DFT results

cubic perovskite strontium metasilicate, point defect Gd_Sr, 1 out of 8 / DD-PBE0 (remark: doubtful) / net spin moment of the cell 7 μB / largest spin moment on one atom 6.980 μB
monoclinic Na₅NpO₆ (C2/m, #12), point defect V_Na⁰ (site 2 of 3), 36 atoms/cell / PBEsol+U+D3(BJ)-ATM / net spin moment of the cell 0.976 μB / largest spin moment on one atom 0.083 μB
triclinic IrLi₃O₄ (P1̄, #2), point defect Ir_Li⁰ (site 2 of 2), 32 atoms/cell / AM05 / net spin moment of the cell 0.011 μB / largest spin moment on one atom 0.003 μB
rhombohedral Sr₃V₂O₈ (strontium orthovanadate) (R3̄m, #166), point defect Sn_V, 12.5% Sn doping / sX-LDA / net spin moment of the cell 1 μB
tetragonal HfN₂OZr (I4mm, #107), point defect V_Zr⁰, 25 atoms/cell / TASK / net spin moment of the cell 4.004 μB / largest spin moment on one atom 0.530 μB
monoclinic La₂MgO₆Zr (P2₁/c, #14), point defect Ba_La, 1 out of 8 / r2SCAN+D3(BJ)-ATM / net spin moment of the cell 0.998 μB / largest spin moment on one atom 0.271 μB
pyrochlore Nd₂O₇Pt₂, point defect V_O⁰ (next to 4 Nd), 44 atoms/cell / r²SCAN (remark: doubtful) / net spin moment of the cell 25.78 μB / largest spin moment on one atom 2.807 μB
orthorhombic GeSi₁₀Sn (Pmm2, #25), point defect P_Si (site 8 of 10), 1 out of 20 / rSCAN (remark: doubtful) / net spin moment of the cell 0.117 μB / largest spin moment on one atom 0.012 μB
bixbyite indium sesquioxide, point defect Gd_In (site 2 of 2), 1 out of 16 / PBEsol / net spin moment of the cell 7 μB / largest spin moment on one atom 6.835 μB
monoclinic Ga₄In₄SSe₇ (Cm, #8), point defect V_In⁰ (site 2 of 4), 48 atoms/cell / r2SCAN+D3(BJ) (remark: doubtful) / net spin moment of the cell 0.125 μB / largest spin moment on one atom 0.031 μB
trigonal Cd₂MgSTe₂ (P3m1, #156), vanadium-for-cadmium substitution (next to 3 S and 1 Te), 1 out of 8 / PBEsol (remark: doubtful: the moment doesn't fit the electron count, so bands are partly filled on this k-mesh) / net spin moment of the cell 2.889 μB / largest spin moment on one atom 2.231 μB
orthorhombic dicadmium stannate, vanadium-for-tin substitution, 1 out of 4 / PBEsol+SOC / net spin moment of the cell 0.940 μB / largest spin moment on one atom 0.911 μB / largest orbital moment on one atom, in size 0.029 μB
cubic Si (elemental silicon) (Ia3̄, #206), vanadium substitutional, 1 out of 64 / PBEsol (remark: doubtful: the moment doesn't fit the electron count, so bands are partly filled on this k-mesh) / net spin moment of the cell 1.75 μB / largest spin moment on one atom 1.345 μB
rhombohedral MgTe (magnesium telluride) (R3m, #160), point defect Cl_Te (site 3 of 3), 1 out of 12 / TASK (remark: doubtful: the moment doesn't fit the electron count, so bands are partly filled on this k-mesh) / net spin moment of the cell 0.778 μB / largest spin moment on one atom 0.032 μB
rhombohedral AlAs₄Ga₇P₄ (R3m, #160), point defect Cd_Ga (site 2 of 7), 14.3% Cd doping / TPSS (remark: doubtful: the k-mesh, or the interpolation on it, may be too coarse) / net spin moment of the cell 0.368 μB / largest spin moment on one atom 0.148 μB
tetragonal CdMgO₄Zn₂ (I4̄, #82), point defect N_O, 1 out of 16 / SOGGA / net spin moment of the cell 0.999 μB / largest spin moment on one atom 0.410 μB
Ba2RuO2Se2 (C2/m), As substituting for Se, 25% As / AM05 / net spin moment of the cell 3 μB / largest spin moment on one atom 1.325 μB
tetragonal ordered Sc₀.₈Al₀.₂N (I4/m, #87), point defect V_N⁰ (next to 2 Al and 4 Sc), 30 atoms/cell / HSE06 (remark: doubtful) / net spin moment of the cell 0.249 μB / largest spin moment on one atom 0.017 μB
triclinic STe (P1, #1), point defect N_S (site 3 of 3), 1 out of 12 / BLYP (remark: doubtful) / net spin moment of the cell 0.428 μB / largest spin moment on one atom 0.080 μB
β-silver gallate, point defect Cd_Ga, 1 out of 8 / BEEF-vdW (remark: doubtful) / net spin moment of the cell 0.004 μB / largest spin moment on one atom 0.003 μB
tetragonal AlGe₂Ni₉ (P4/mmm, #123), point defect Al_Ge⁰, 48 atoms/cell / r²SCAN (remark: doubtful: two programs disagree under PBEsol) / net spin moment of the cell 6.678 μB
trigonal Ge (germanium) (P3̄m1, #164), point defect Mo_Ge, 1 out of 36 / r2SCAN+D3(BJ) / net spin moment of the cell 2 μB / largest spin moment on one atom 1.507 μB
rhombohedral La₂O₆VZn (R3̄, #148), point defect In_Zn, 1 out of 4 / r2SCAN+D3(BJ)-ATM / net spin moment of the cell 5 μB / largest spin moment on one atom 1.043 μB
cubic Cs₂F₆V (Fm3̄m, #225), point defect Cr_V, 1 out of 4 / PBEsol / net spin moment of the cell 5 μB / largest spin moment on one atom 2.153 μB
rhombohedral As₂GeTe₄ (R3̄m, #166), point defect Mn_Te (3-fold site), 1 out of 16 / rev-vdW-DF2 (remark: doubtful: the moment doesn't fit the electron count, so bands are partly filled on this k-mesh) / net spin moment of the cell 2.863 μB / largest spin moment on one atom 3.059 μB
YScAl2N4 (P2/m), neutral Y vacancy, 32-atom cell / vdW-DF2 (remark: doubtful: the moment doesn't fit the electron count, so bands are partly filled on this k-mesh) / net spin moment of the cell 2.419 μB / largest spin moment on one atom 0.283 μB
ilmenite nickel titanium oxide (R3̄, #148), vanadium-for-titanium substitution, 1 out of 8 / r²SCAN (remark: not the ground state; doubtful: the run may have ended in a false, metastable or unconverged electronic or spin state) / net spin moment of the cell 15 μB
tetragonal Cs₅CuO₂Te (P4/mmm, #123), point defect Hg_Cu, 1 out of 4 / PBEsol (remark: doubtful: the moment doesn't fit the electron count, so bands are partly filled on this k-mesh) / net spin moment of the cell 0.835 μB / largest spin moment on one atom 0.009 μB
monoclinic Bi₄LiNb₃O₁₄ (C2/c, #15), point defect V_Bi⁰ (7-fold site), 44 atoms/cell / r2SCAN+rVV10 / net spin moment of the cell 1 μB / largest spin moment on one atom 0.202 μB
rhombohedral Ag₂AlF₆K (R3̄, #148), point defect Hg_Al, 1 out of 4 / r2SCAN+rVV10 / net spin moment of the cell 1 μB / largest spin moment on one atom 0.167 μB
rhombohedral Al₈Mn₅, point defect Ir_Mn (next to 3 Al and 9 Mn), 1 out of 10 / r²SCAN (remark: doubtful) / net spin moment of the cell 27.18 μB
monoclinic Cd₇Se₅Te₃Zn (Pm, #6), point defect As_Se (site 2 of 5), 1 out of 10 / r2SCAN+rVV10 (remark: doubtful) / net spin moment of the cell 0.354 μB / largest spin moment on one atom 0.125 μB